DFT results

crystal & symmetry & case & method & result \\
\hline
NbO$_6$Ta$_2$ & P4$_2$/mnm, #136 & Nb-site Sc, substituted fraction x = 1/4 & r2SCAN & cell length a 4.899 Å; c-axis lattice parameter 8.900 Å; average distance from the dopant site to its 6 nearest neighbors 2.134 Å; volume change per atom 0.450 % \\
Au$_2$Cu$_3$Pt$_2$ & P$\bar{1}$, #2 & - & r2SCAN & cell length a 2.796 Å; unit cell dimension b 6.030 Å; c-axis lattice parameter 6.710 Å \\